| Compound | System | Theory | Adsorption-induced deformation energy of the surface [eV] | Adsorbate deformation energy [eV] | Interaction energy between the deformed adsorbate and the deformed surface [eV] | Adsorption energy contribution from nonlocal vdW correlation [eV] | Adsorption-induced change in zero-point energy [eV] | Largest harmonic wavenumber of the adsorbed species [1/cm] |
|---|---|---|---|---|---|---|---|---|
| Ru(0001) with adsorbed TiCl₄ and no other surface species or termination layer | coverage 0.99 per nm², intact | r2SCAN+rVV10 | 0.21 | 3.42 | -7.16 | -0.84 | 0.00 | 316 |